Computed values

formula & symmetry & case & theory & result & expt. \\
\hline
Zr2ON2 & C2/m, no. 12 & - & r²SCAN & crystal density 6.18 g/cm^3; energy above the lowest-energy combination of other phases 58 meV per atom; E_coh per atom 7.11 eV atom⁻¹ & - \\
Y4Ga2N & I4/mmm & - & r²SCAN & crystal density 5.18 g/cm^3; energy above the lowest-energy combination of other phases 83 meV per atom; E_coh per atom 4.79 eV atom⁻¹; density of states at the Fermi level 0.44 per eV per atom & - \\
LiScSeS & P3m1 & - & r2SCAN+rVV10 & crystal density 3.26 g/cm^3; energy above the lowest-energy combination of other phases 43 meV per atom; E_coh per atom 4.80 eV atom⁻¹ & - \\
Sc2ZnGa5 & Pbam, no. 55 & - & r²SCAN & crystal density 6.30 g/cm^3; energy above the lowest-energy combination of other phases -10 meV per atom; E_coh per atom 3.48 eV atom⁻¹; density of states at the Fermi level 0.30 per eV per atom & - \\
Sc3GeSe2 & Immm, no. 71 & - & r2SCAN+rVV10 & crystal density 4.95 g/cm^3; energy above the lowest-energy combination of other phases -19 meV per atom; E_coh per atom 5.31 eV atom⁻¹; density of states at the Fermi level 0.31 per eV per atom & - \\
Mn13Ga4Ge2Sb2O28 & C2/m, no. 12 & - & r2SCAN+U & crystal density 5.12 g/cm^3; energy above the lowest-energy combination of other phases -21 meV per atom & - \\
MgZr5N6 & C2/m, no. 12 & - & r²SCAN & crystal density 6.62 g/cm^3; energy above the lowest-energy combination of other phases 17 meV per atom; E_coh per atom 6.75 eV atom⁻¹; density of states at the Fermi level 0.26 per eV per atom & - \\
La5Ru19P12 & P-62m, no. 189 & - & r²SCAN & crystal density 8.92 g/cm^3; energy above the lowest-energy combination of other phases 4 meV per atom; E_coh per atom 5.89 eV atom⁻¹; density of states at the Fermi level 0.48 per eV per atom & - \\
Hf36In18BN18 & Cm & no spin & r²SCAN & crystal density 11.88 g/cm^3; E_coh per atom 6.10 eV atom⁻¹; density of states at the Fermi level 0.335 per eV per atom & - \\
Ba3Rh4Sn4 & I-43m, no. 217 & - & r²SCAN & crystal density 7.65 g/cm^3; energy above the lowest-energy combination of other phases 3 meV per atom; E_coh per atom 4.39 eV atom⁻¹; density of states at the Fermi level 0.51 per eV per atom & - \\
W2O5 & Cmmm, no. 65 & - & r²SCAN & crystal density 8.05 g/cm^3; energy above the lowest-energy combination of other phases 67 meV per atom; E_coh per atom 6.47 eV atom⁻¹; density of states at the Fermi level 0.16 per eV per atom & - \\
BaPd2Cd3 & P6/mmm & - & r2SCAN+rVV10 & crystal density 8.35 g/cm^3; energy above the lowest-energy combination of other phases 43 meV per atom; E_coh per atom 2.98 eV atom⁻¹; density of states at the Fermi level 0.59 per eV per atom & - \\
Mg2TaIr3 & P-3m1, no. 164 & - & r²SCAN & crystal density 14.75 g/cm^3; energy above the lowest-energy combination of other phases -19 meV per atom; E_coh per atom 6.11 eV atom⁻¹ & - \\
NiBi2 & C2/m, no. 12 & - & r2SCAN+rVV10 & crystal density 11.24 g/cm^3; energy above the lowest-energy combination of other phases 1 meV per atom; E_coh per atom 3.33 eV atom⁻¹; density of states at the Fermi level 0.45 per eV per atom & - \\
LuAuAl & P-62m & - & GGA-PBEsol & crystal density 11.35 g/cm^3; energy above the lowest-energy combination of other phases -79 meV per atom; density of states at the Fermi level 0.52 per eV per atom & - \\
La7InNb24O72 & P1 & no spin & r²SCAN & crystal density 5.12 g/cm^3; E_coh per atom 6.79 eV atom⁻¹ & - \\
Ba2Sr5B4S13 & C2/c, no. 15 & - & r2SCAN+rVV10 & crystal density 3.46 g/cm^3; energy above the lowest-energy combination of other phases -5 meV per atom; E_coh per atom 5.03 eV atom⁻¹ & - \\
TaNi15Cu4 & P4/mmm & - & r²SCAN & crystal density 9.96 g/cm^3; energy above the lowest-energy combination of other phases 44 meV per atom; E_coh per atom 4.69 eV atom⁻¹; density of states at the Fermi level 0.73 per eV per atom & - \\
In2SiTe6 & C2/c & - & r2SCAN+rVV10 & crystal density 5.04 g/cm^3; energy above the lowest-energy combination of other phases 121 meV per atom; E_coh per atom 2.96 eV atom⁻¹ & - \\
PdAl3 & P2_1/m, no. 11 & - & r²SCAN & crystal density 4.98 g/cm^3; energy above the lowest-energy combination of other phases 46 meV per atom; E_coh per atom 4.18 eV atom⁻¹; density of states at the Fermi level 0.28 per eV per atom & PdAl3 (phase not stated): density = 4.583 g/cm³ (X-ray) \\
OsSb16Si16Te47 & P1, no. 1 & - & r2SCAN+rVV10 & crystal density 5.67 g/cm^3; energy above the lowest-energy combination of other phases 48 meV per atom; E_coh per atom 3.20 eV atom⁻¹; density of states at the Fermi level 0.18 per eV per atom & - \\
CaPdAl & Pbcm, no. 57 & - & r²SCAN & crystal density 4.61 g/cm^3; energy above the lowest-energy combination of other phases -6 meV per atom; E_coh per atom 4.01 eV atom⁻¹; density of states at the Fermi level 0.38 per eV per atom & - \\
Cu4TeS3 & Pmn2_1, no. 31 & - & r²SCAN & crystal density 5.26 g/cm^3; energy above the lowest-energy combination of other phases 36 meV per atom; E_coh per atom 3.54 eV atom⁻¹; density of states at the Fermi level 0.69 per eV per atom & - \\
HgSb2 & P-3m1 & - & r²SCAN & crystal density 8.26 g/cm^3; energy above the lowest-energy combination of other phases 40 meV per atom; E_coh per atom 1.81 eV atom⁻¹; density of states at the Fermi level 0.30 per eV per atom & - \\
LuTe3 & Cmcm, no. 63 & - & r2SCAN+rVV10 & crystal density 7.96 g/cm^3; E_coh per atom 3.96 eV atom⁻¹; density of states at the Fermi level 0.20 per eV per atom & - \\
T1-phase NaNbO3 & Cmcm, no. 63 & - & r²SCAN & crystal density 4.62 g/cm^3; energy above the lowest-energy combination of other phases 9 meV per atom; E_coh per atom 5.94 eV atom⁻¹ & NaNbO3 (orthorhombic, Pbcm): density = 4.55 g/cm³ \\
PdIn3 & Cmcm, no. 63 & - & r²SCAN & crystal density 8.62 g/cm^3; energy above the lowest-energy combination of other phases 46 meV per atom; E_coh per atom 3.16 eV atom⁻¹; density of states at the Fermi level 0.30 per eV per atom & - \\
Ba16MnZr7O32 & P4/mmm, no. 123 & - & r2SCAN0 & crystal density 6.15 g/cm^3; energy above the lowest-energy combination of other phases 7 meV per atom & - \\
Mg2TiO4 & P4_122, no. 91 & - & r²SCAN & crystal density 3.55 g/cm^3; energy above the lowest-energy combination of other phases 5 meV per atom; E_coh per atom 5.94 eV atom⁻¹ & density = 3.52 g/cm³ (tetragonal) \\
CuInSnS4 & P4_122, no. 91 & - & r2SCAN+rVV10 & crystal density 4.93 g/cm^3; energy above the lowest-energy combination of other phases -29 meV per atom; E_coh per atom 3.82 eV atom⁻¹ & CuInSnS4 (cubic, Fd-3m): density = 4.86 g/cm³ (direct density measurement) \\
InNbO3 & R-3, no. 148 & - & r2SCAN+rVV10 & crystal density 5.05 g/cm^3; energy above the lowest-energy combination of other phases 87 meV per atom; E_coh per atom 5.90 eV atom⁻¹ & - \\
Na5Au4Zn4 & I4/m, no. 87 & - & r²SCAN & crystal density 7.09 g/cm^3; energy above the lowest-energy combination of other phases 53 meV per atom; E_coh per atom 2.16 eV atom⁻¹; density of states at the Fermi level 0.35 per eV per atom & - \\